r2SCAN predicts that tetragonal Ni₉SbAs₂ in P4/mmm, tetragonal has a closest Ni–As contact distance of 2.50 Å, a first-neighbor distance r(Ni–Ni) of 2.51 Å and a closest Ni–Sb contact distance of 2.56 Å.
r2SCAN gives triclinic K₄CuGe₂O₇ in P1̄, triclinic a closest Ge–O contact distance of 1.71 Å, a closest Cu–O contact distance of 1.97 Å and a closest K–O contact distance of 2.64 Å.
r2SCAN+rVV10 predicts that monoclinic Ca₂SnGeTe₄ in P2/m, monoclinic has a closest Ge–Te contact distance of 3.07 Å, a closest Ca–Te contact distance of 3.13 Å and a closest Sn–Te contact distance of 3.15 Å.
r2SCAN gives orthorhombic Y₂Au₅Al₃ in Cmc2₁, orthorhombic a closest Au–Al contact distance of 2.54 Å and a closest Y–Au contact distance of 3.02 Å.
r2SCAN+rVV10 gives orthorhombic Cs₂ZnZrS₄ in Fddd, orthorhombic a closest Zn–S contact distance of 2.36 Å, a closest Zr–S contact distance of 2.40 Å and a closest Cs–S contact distance of 3.66 Å.
r2SCAN gives hexagonal CaMg₇ in P6̄m2, hexagonal a first-neighbor distance r(Mg–Mg) of 3.20 Å and a closest Ca–Mg contact distance of 3.27 Å.
r2SCAN gives tetragonal Cr₃Rh₄Ga in I4/mmm, tetragonal a closest Cr–Rh contact distance of 2.63 Å and a closest Rh–Ga contact distance of 2.63 Å.
r2SCAN+rVV10 gives monoclinic Fr₂Zn₂S₃ in C2/m, monoclinic a closest Zn–S contact distance of 2.27 Å and a closest Fr–S contact distance of 3.37 Å.
r2SCAN+U gives rhombohedral AgNiF₃ in R3̄c, rhombohedral a closest Ni–F contact distance of 2.01 Å and a closest Ag–F contact distance of 2.40 Å.
r2SCAN+rVV10 gives trigonal LiCdScBr₆ in P3̄1c, trigonal a closest Sc–Br contact distance of 2.65 Å, a closest Cd–Br contact distance of 2.76 Å and a closest Li–Br contact distance of 2.78 Å.
r2SCAN predicts that ZrVGe in P4/nmm has a closest V–Ge contact distance of 2.61 Å and a closest Zr–Ge contact distance of 2.76 Å.
r2SCAN+rVV10 predicts that monoclinic CSO₃ClF₃ in P2₁/c, monoclinic has a closest C–F contact distance of 1.32 Å, a closest C–O contact distance of 1.40 Å, a closest S–O contact distance of 1.42 Å and a closest S–Cl contact distance of 2.00 Å.
r2SCAN+rVV10 gives triclinic TeAt₂ in P1, triclinic a first-neighbor distance r(Te–Te) of 2.81 Å, a closest Te–At contact distance of 2.88 Å and a first-neighbor distance r(At–At) of 3.30 Å.
r2SCAN gives orthorhombic Fe₅As in Cmmm, orthorhombic a first-neighbor distance r(Fe–Fe) of 2.49 Å and a closest Fe–As contact distance of 2.54 Å.
r2SCAN gives hexagonal Mg₁₄MnBi in P6̄m2, hexagonal a first-neighbor distance r(Mg–Mg) of 3.08 Å, a closest Mg–Mn contact distance of 3.08 Å and a closest Mg–Bi contact distance of 3.17 Å.
r2SCAN predicts that TaWIr2 in P4/mmm has a closest Ta–Ir contact distance of 2.78 Å and a closest W–Ir contact distance of 2.78 Å.